Relaxed structures from a DFT study of Pb on Si's site at the perfect screw dislocation in Si (Fd-3m)

They can include metastable forms and reference structures, such as a clean host or a free molecule. Learned potentials proposed many of the starting structures, and made any amorphous part.

The defect in the dipole's cell (PbSi575), relaxed in r2SCAN:
576
Lattice="20.3435 -18.8596 1.9249 19.8426 18.8596 -1.9245 0 0 15.3992" pbc="T T T"
Si 28.893 9.82 -0.959
Si 13.286 8.964 -0.686
Si 26.657 9.081 -0.737
Si 24.425 5.968 -0.556
Si 13.28 6.609 -0.623
Si 24.412 13.012 -0.575
Si 17.762 5.878 -0.46
Si 19.98 6.686 -0.451
Si 19.973 9.043 -0.493
Si 15.505 9.772 -0.55
Si 22.193 9.853 -0.537
Si 15.506 12.13 -0.517
Si 22.188 12.21 -0.485
Si 17.723 12.934 -0.443
Si 17.789 3.524 -0.32
Si 17.703 15.289 -0.313
Si 19.913 16.107 -0.292
Si 13.566 -0.453 0.05
Si 15.729 0.364 -0.028
Si 39.066 0.389 0.008
Si 19.854 18.459 -0.046
Si 5.596 0.443 0.081
Si 28.815 0.529 0.27
Si 24.644 -3.499 0.4
Si 13.502 -2.811 0.36
Si 5.487 2.787 0.359
Si 34.528 3.469 0.386
Si 26.879 -2.72 0.527
Si 32.311 2.644 0.505
Si 11.318 -3.701 0.643
Si 7.718 3.509 0.609
Si 11.307 -6.019 0.717
Si 7.711 5.884 0.705
Si 29.15 -6.678 0.844
Si 30.034 6.696 0.84
Si 29.147 -9.04 0.923
Si 30.032 9.048 0.919
Si 9.055 -6.682 1.042
Si 9.928 9.013 0.975
Si 9.927 6.65 1.053
Si 31.364 -5.905 1.189
Si 27.795 3.738 1.235
Si 27.787 6.046 1.166
Si 12.164 9.759 1.195
Si 25.546 9.853 1.238
Si 31.359 -3.53 1.283
Si 14.409 5.845 1.349
Si 25.545 12.217 1.3
Si 6.763 -2.663 1.378
Si 12.203 2.677 1.351
Si 16.632 6.646 1.441
Si 23.32 6.72 1.401
Si 16.626 9.002 1.392
Si 23.315 9.075 1.371
Si 18.847 9.808 1.433
Si 14.383 12.911 1.396
Si 4.545 -3.484 1.5
Si 33.59 -2.805 1.532
Si 25.574 3.025 1.494
Si 14.424 3.487 1.494
Si 21.103 5.909 1.482
Si 18.839 12.164 1.476
Si 21.056 12.972 1.464
Si 10.283 -0.549 1.602
Si 18.911 2.736 1.639
Si 21.122 3.552 1.615
Si 21.029 15.325 1.605
Si 33.491 -0.461 1.807
Si 23.089 -0.483 1.931
Si 2.199 0.418 1.906
Si 12.401 0.354 1.884
Si 18.98 0.386 1.907
Si 35.71 0.36 1.908
Pb 25.449 0.451 1.872
Si 16.775 -0.43 1.956
Si 6.676 -0.338 2.027
Si 19.16 -16.12 2.179
Si 21.37 -15.304 2.201
Si 21.251 -3.579 2.217
Si 16.831 -2.783 2.188
Si 21.349 -12.949 2.333
Si 19.073 -6.718 2.341
Si 14.619 -3.587 2.291
Si 23.455 -2.778 2.266
Si 35.659 2.703 2.262
Si 4.362 3.576 2.285
Si 16.88 -12.225 2.372
Si 23.567 -12.147 2.409
Si 16.869 -9.869 2.423
Si 23.567 -9.789 2.443
Si 19.089 -9.069 2.382
Si 14.634 -5.94 2.42
Si 21.288 -5.923 2.355
Si 14.657 -13.029 2.461
Si 25.793 -6.626 2.519
Si 10.153 -2.773 2.511
Si 12.422 -9.08 2.62
Si 25.787 -8.982 2.581
Si 12.42 -6.734 2.629
Si 28.051 -3.497 2.592
Si 31.154 3.476 2.55
Si 28.033 -5.866 2.705
Si 8.813 2.868 2.656
Si 31.152 5.845 2.69
Si 28.832 0.548 2.824
Si 8.709 0.563 2.931
Si 28.895 9.834 2.899
Si 7.935 -5.865 3.034
Si 11.06 5.848 3.046
Si 32.511 -6.75 3.113
Si 28.902 2.861 3.082
Si 26.663 9.082 3.144
Si 7.946 -3.496 3.154
Si 30.262 -2.775 3.231
Si 11.061 3.482 3.185
Si 13.284 6.634 3.233
Si 26.661 6.726 3.155
Si 13.279 8.996 3.17
Si 24.424 5.974 3.343
Si 15.505 9.781 3.301
Si 22.19 9.845 3.312
Si 15.499 12.137 3.333
Si 24.409 13.002 3.264
Si 17.756 5.87 3.389
Si 19.975 6.68 3.397
Si 19.97 9.036 3.355
Si 22.186 12.201 3.362
Si 17.718 12.942 3.409
Si 34.717 -3.593 3.45
Si 3.395 -2.716 3.482
Si 15.562 2.698 3.476
Si 17.777 3.513 3.527
Si 24.447 3.629 3.46
Si 17.695 15.298 3.542
Si 36.928 -2.785 3.552
Si 22.247 2.77 3.554
Si 19.906 16.11 3.564
Si 3.242 -0.376 3.821
Si 36.881 -0.432 3.784
Si 15.598 0.356 3.831
Si 39.086 0.386 3.834
Si 19.834 18.46 3.829
Si 13.375 -0.46 3.931
Si 20.056 -0.402 3.886
Si 26.908 -0.413 3.884
Si 5.407 0.438 3.899
Si 22.233 0.418 3.866
Si 32.528 0.355 3.856
Si 22.496 -16.092 4.1
Si 18.033 -15.345 4.138
Si 17.946 -3.573 4.131
Si 20.155 -2.757 4.112
Si 30.417 -0.553 4.136
Si 13.489 -2.804 4.209
Si 5.473 2.796 4.21
Si 34.522 3.488 4.248
Si 18.007 -12.989 4.276
Si 24.688 -12.93 4.337
Si 20.228 -12.181 4.268
Si 20.22 -9.825 4.31
Si 15.752 -6.729 4.334
Si 22.436 -6.664 4.304
Si 17.969 -5.928 4.26
Si 24.642 -3.492 4.259
Si 13.539 -12.245 4.432
Si 15.756 -9.086 4.365
Si 22.443 -9.021 4.354
Si 24.661 -5.855 4.401
Si 26.889 -2.724 4.412
Si 32.301 2.678 4.385
Si 26.911 -12.15 4.508
Si 13.538 -9.89 4.499
Si 26.912 -9.795 4.522
Si 11.257 -3.525 4.458
Si 7.658 3.685 4.495
Si 11.266 -5.899 4.554
Si 7.671 6.004 4.571
Si 29.151 -6.688 4.699
Si 30.019 6.651 4.682
Si 29.143 -9.046 4.769
Si 9.932 9.023 4.826
Si 30.019 9.014 4.762
Si 9.05 -6.663 4.902
Si 9.924 6.665 4.897
Si 31.404 -6.025 5.024
Si 27.803 5.886 5.029
Si 31.42 -3.706 5.099
Si 27.813 3.511 5.126
Si 12.161 9.775 5.072
Si 25.53 9.879 5.088
Si 6.772 -2.695 5.198
Si 12.213 2.647 5.229
Si 14.409 5.832 5.196
Si 16.627 9 5.24
Si 23.306 9.088 5.231
Si 25.53 12.231 5.154
Si 4.551 -3.501 5.337
Si 14.432 3.469 5.348
Si 21.093 5.91 5.332
Si 16.631 6.641 5.291
Si 23.303 6.737 5.267
Si 18.849 9.807 5.281
Si 18.844 12.164 5.322
Si 14.385 12.913 5.255
Si 21.063 12.976 5.312
Si 33.603 -2.813 5.381
Si 25.582 2.788 5.364
Si 21.04 15.332 5.449
Si 8.689 0.532 5.451
Si 18.904 2.737 5.485
Si 21.119 3.552 5.458
Si 33.677 -0.455 5.694
Si 6.571 -0.371 5.732
Si 25.697 0.441 5.69
Si 16.754 -0.437 5.769
Si 23.466 -0.379 5.76
Si 2.198 0.416 5.805
Si 18.934 0.386 5.751
Si 35.839 0.361 5.77
Si 12.297 0.322 5.878
Si 19.167 -16.124 6.024
Si 21.378 -15.314 6.047
Si 16.818 -2.787 6.031
Si 14.61 -3.597 6.137
Si 21.287 -3.532 6.068
Si 23.504 -2.72 6.125
Si 35.678 2.702 6.104
Si 4.358 3.574 6.141
Si 21.354 -12.959 6.181
Si 16.884 -12.212 6.225
Si 19.099 -9.052 6.235
Si 19.092 -6.696 6.194
Si 21.312 -5.889 6.205
Si 14.663 -13.015 6.322
Si 23.573 -12.157 6.26
Si 16.878 -9.855 6.276
Si 23.565 -9.802 6.293
Si 14.628 -5.951 6.262
Si 12.406 -9.091 6.443
Si 25.792 -9.021 6.426
Si 12.406 -6.734 6.432
Si 25.787 -6.66 6.365
Si 28.026 -3.539 6.439
Si 8.821 2.754 6.362
Si 31.125 3.479 6.43
Si 10.163 -2.882 6.504
Si 31.135 5.848 6.549
Si 28.018 -5.895 6.565
Si 30.365 -0.585 6.655
Si 28.89 9.814 6.741
Si 10.263 -0.577 6.781
Si 7.917 -5.859 6.894
Si 30.267 -2.893 6.941
Si 11.043 5.843 6.887
Si 32.506 -6.73 7.011
Si 7.915 -3.495 7.033
Si 11.029 3.476 7.005
Si 26.652 6.726 6.954
Si 13.286 8.964 7.013
Si 26.655 9.075 6.964
Si 28.916 2.753 7.072
Si 13.279 6.609 7.076
Si 15.505 9.772 7.149
Si 24.411 13.013 7.126
Si 17.761 5.878 7.242
Si 24.436 5.93 7.163
Si 19.972 9.042 7.208
Si 22.19 9.858 7.17
Si 15.506 12.13 7.182
Si 22.186 12.214 7.219
Si 34.713 -3.593 7.306
Si 3.415 -2.718 7.324
Si 15.579 2.706 7.335
Si 24.45 3.572 7.286
Si 19.979 6.685 7.251
Si 17.724 12.934 7.256
Si 36.922 -2.783 7.414
Si 22.238 2.766 7.399
Si 17.79 3.524 7.381
Si 17.704 15.289 7.387
Si 19.913 16.109 7.407
Si 32.398 0.319 7.561
Si 22.285 0.412 7.633
Si 3.373 -0.375 7.678
Si 20.076 -0.404 7.687
Si 26.662 -0.375 7.726
Si 36.881 -0.433 7.683
Si 15.72 0.364 7.681
Si 39.067 0.389 7.709
Si 19.856 18.46 7.653
Si 13.559 -0.454 7.754
Si 5.597 0.442 7.78
Si 22.49 -16.091 7.961
Si 18.043 -15.338 7.982
Si 17.94 -3.566 7.976
Si 20.151 -2.754 7.954
Si 28.786 0.528 7.98
Si 18.015 -12.984 8.123
Si 20.232 -12.179 8.113
Si 17.964 -5.922 8.108
Si 24.647 -3.508 8.104
Si 13.5 -2.813 8.061
Si 5.487 2.786 8.059
Si 34.527 3.469 8.086
Si 24.69 -12.931 8.197
Si 20.224 -9.824 8.158
Si 15.751 -9.083 8.215
Si 22.444 -9.021 8.201
Si 15.745 -6.726 8.184
Si 22.438 -6.664 8.153
Si 24.661 -5.866 8.248
Si 26.869 -2.702 8.249
Si 32.308 2.646 8.207
Si 13.525 -12.232 8.285
Si 13.523 -9.867 8.347
Si 11.316 -3.703 8.344
Si 7.718 3.508 8.309
Si 26.906 -12.132 8.407
Si 26.91 -9.782 8.401
Si 11.305 -6.022 8.418
Si 7.712 5.882 8.406
Si 30.014 6.668 8.541
Si 29.148 -9.047 8.626
Si 29.151 -6.687 8.553
Si 30.021 9.028 8.617
Si 9.053 -6.686 8.742
Si 9.931 9.005 8.675
Si 9.928 6.644 8.753
Si 31.364 -5.907 8.891
Si 27.751 3.683 8.939
Si 27.762 6.003 8.866
Si 12.164 9.757 8.895
Si 25.545 9.851 8.937
Si 31.358 -3.532 8.987
Si 14.408 5.845 9.048
Si 25.544 12.216 8.999
Si 6.762 -2.662 9.078
Si 12.202 2.677 9.05
Si 16.63 6.647 9.141
Si 23.323 6.71 9.101
Si 16.625 9.003 9.091
Si 23.317 9.069 9.071
Si 18.845 9.808 9.133
Si 14.384 12.911 9.095
Si 4.544 -3.484 9.2
Si 33.589 -2.805 9.233
Si 25.564 2.795 9.22
Si 14.422 3.487 9.193
Si 21.104 5.904 9.181
Si 18.838 12.164 9.176
Si 21.053 12.978 9.164
Si 10.277 -0.55 9.301
Si 18.915 2.736 9.339
Si 21.127 3.547 9.314
Si 21.028 15.329 9.305
Si 33.48 -0.459 9.507
Si 25.494 0.436 9.542
Si 23.331 -0.383 9.62
Si 2.201 0.419 9.605
Si 12.393 0.353 9.584
Si 18.986 0.385 9.607
Si 35.704 0.36 9.607
Si 16.778 -0.432 9.657
Si 6.674 -0.338 9.728
Si 19.16 -16.12 9.878
Si 21.37 -15.304 9.901
Si 21.277 -3.54 9.913
Si 16.829 -2.785 9.888
Si 21.349 -12.95 10.033
Si 19.088 -6.701 10.04
Si 14.617 -3.59 9.991
Si 23.489 -2.725 9.961
Si 35.658 2.703 9.961
Si 4.362 3.575 9.985
Si 16.881 -12.22 10.071
Si 23.567 -12.148 10.109
Si 16.875 -9.862 10.123
Si 23.567 -9.79 10.143
Si 19.097 -9.057 10.082
Si 14.63 -5.945 10.12
Si 21.306 -5.895 10.053
Si 14.658 -13.027 10.16
Si 25.792 -6.631 10.219
Si 10.151 -2.774 10.21
Si 12.413 -9.092 10.32
Si 25.787 -8.986 10.282
Si 12.415 -6.743 10.329
Si 28.043 -3.501 10.292
Si 31.155 3.48 10.251
Si 28.031 -5.87 10.409
Si 8.813 2.868 10.356
Si 31.153 5.845 10.39
Si 28.809 0.557 10.502
Si 8.707 0.562 10.632
Si 28.892 9.829 10.597
Si 7.933 -5.867 10.734
Si 11.06 5.846 10.747
Si 32.513 -6.752 10.812
Si 28.907 2.864 10.777
Si 26.662 9.075 10.841
Si 7.944 -3.498 10.854
Si 30.252 -2.776 10.931
Si 11.061 3.481 10.885
Si 13.284 6.634 10.933
Si 26.662 6.718 10.852
Si 13.279 8.996 10.87
Si 24.438 5.936 11.023
Si 15.505 9.781 11.001
Si 22.188 9.85 11.005
Si 15.499 12.137 11.033
Si 24.408 13.003 10.962
Si 34.717 -3.593 11.149
Si 24.455 3.58 11.146
Si 17.755 5.87 11.087
Si 19.975 6.678 11.095
Si 19.97 9.035 11.054
Si 22.185 12.205 11.059
Si 17.717 12.942 11.108
Si 3.395 -2.715 11.182
Si 15.561 2.698 11.174
Si 17.777 3.514 11.224
Si 17.696 15.298 11.241
Si 36.928 -2.785 11.251
Si 22.245 2.767 11.262
Si 19.906 16.112 11.264
Si 26.771 -0.345 11.39
Si 3.242 -0.375 11.521
Si 36.883 -0.431 11.479
Si 15.592 0.355 11.525
Si 22.289 0.417 11.536
Si 39.087 0.387 11.531
Si 19.834 18.462 11.528
Si 13.37 -0.461 11.628
Si 20.097 -0.402 11.561
Si 5.407 0.438 11.599
Si 32.506 0.356 11.553
Si 22.496 -16.092 11.8
Si 18.032 -15.344 11.836
Si 17.949 -3.57 11.828
Si 20.16 -2.754 11.808
Si 30.388 -0.55 11.834
Si 24.638 -3.489 11.947
Si 13.486 -2.804 11.908
Si 5.473 2.796 11.91
Si 34.522 3.487 11.947
Si 18.008 -12.988 11.975
Si 24.689 -12.931 12.036
Si 20.228 -12.18 11.967
Si 20.221 -9.822 12.009
Si 15.754 -6.727 12.032
Si 22.439 -6.658 12.003
Si 17.972 -5.925 11.958
Si 13.539 -12.243 12.131
Si 15.757 -9.084 12.063
Si 22.444 -9.018 12.053
Si 24.663 -5.852 12.099
Si 26.859 -2.67 12.068
Si 32.301 2.681 12.085
Si 26.911 -12.151 12.209
Si 13.538 -9.89 12.198
Si 26.913 -9.797 12.223
Si 11.255 -3.527 12.157
Si 7.658 3.686 12.196
Si 11.264 -5.902 12.253
Si 7.671 6.004 12.271
Si 29.155 -6.701 12.392
Si 30.022 6.653 12.382
Si 29.145 -9.055 12.467
Si 9.932 9.022 12.526
Si 30.02 9.017 12.461
Si 9.049 -6.668 12.6
Si 9.924 6.665 12.598
Si 31.404 -6.025 12.722
Si 27.806 5.889 12.728
Si 31.416 -3.705 12.798
Si 27.816 3.515 12.823
Si 12.161 9.775 12.772
Si 25.531 9.878 12.784
Si 6.772 -2.694 12.898
Si 12.213 2.648 12.929
Si 14.409 5.832 12.896
Si 23.304 6.737 12.937
Si 16.627 9 12.939
Si 23.307 9.087 12.914
Si 25.531 12.231 12.852
Si 4.551 -3.5 13.036
Si 14.432 3.469 13.047
Si 21.095 5.91 13.029
Si 16.631 6.641 12.99
Si 18.849 9.807 12.98
Si 18.844 12.165 13.021
Si 14.385 12.913 12.955
Si 21.063 12.976 13.01
Si 33.602 -2.813 13.079
Si 25.585 2.792 13.071
Si 21.04 15.332 13.149
Si 8.689 0.533 13.152
Si 18.901 2.738 13.182
Si 21.115 3.552 13.161
Si 25.697 0.441 13.322
Si 33.678 -0.453 13.382
Si 6.571 -0.371 13.432
Si 18.939 0.385 13.418
Si 16.757 -0.437 13.451
Si 23.467 -0.377 13.464
Si 2.198 0.417 13.505
Si 35.84 0.362 13.462
Si 12.298 0.323 13.577
Si 19.167 -16.123 13.722
Si 21.378 -15.313 13.746
Si 16.819 -2.786 13.726
Si 14.61 -3.596 13.834
Si 21.287 -3.531 13.767
Si 23.504 -2.718 13.817
Si 35.678 2.702 13.802
Si 4.359 3.575 13.841
Si 21.354 -12.958 13.88
Si 16.884 -12.212 13.923
Si 19.1 -9.051 13.934
Si 19.092 -6.695 13.893
Si 21.313 -5.887 13.905
Si 14.663 -13.015 14.021
Si 23.573 -12.155 13.958
Si 16.878 -9.855 13.975
Si 23.566 -9.8 13.991
Si 14.629 -5.95 13.96
Si 12.407 -9.089 14.142
Si 25.793 -9.017 14.125
Si 12.406 -6.732 14.13
Si 25.789 -6.655 14.063
Si 28.02 -3.531 14.103
Si 8.822 2.755 14.062
Si 31.13 3.484 14.129
Si 28.022 -5.89 14.243
Si 10.163 -2.882 14.203
Si 31.14 5.855 14.249
Si 30.394 -0.58 14.354
Si 10.264 -0.577 14.481
Si 7.918 -5.86 14.592
Si 30.261 -2.886 14.637
Si 11.043 5.844 14.588
Si 32.506 -6.73 14.709
Si 7.916 -3.495 14.732
Si 11.03 3.477 14.706
Si 26.655 6.734 14.652
Si 28.923 2.761 14.768
Si 34.713 -3.593 15.004
Si 3.415 -2.718 15.023
Si 15.579 2.706 15.034
Si 24.429 3.626 14.956
Si 36.922 -2.783 15.112
Si 22.234 2.768 15.105
Si 26.768 -0.439 15.258
Si 32.42 0.32 15.257
Si 22.238 0.406 15.311
Si 3.372 -0.374 15.378
Si 20.041 -0.406 15.367
Si 36.88 -0.433 15.379
Si 22.49 -16.089 15.661
Si 18.044 -15.338 15.681
Si 17.936 -3.568 15.673
Si 20.147 -2.758 15.652
Si 18.014 -12.985 15.822
Si 20.233 -12.179 15.812
Si 17.962 -5.924 15.807
Si 24.69 -12.929 15.896
Si 20.223 -9.824 15.857
Si 15.752 -9.083 15.914
Si 22.445 -9.02 15.9
Si 15.743 -6.726 15.883
Si 22.437 -6.664 15.853
Si 24.662 -5.86 15.947
Si 13.528 -12.229 15.984
Si 13.524 -9.864 16.046
Si 26.906 -12.129 16.107
Si 26.91 -9.779 16.1
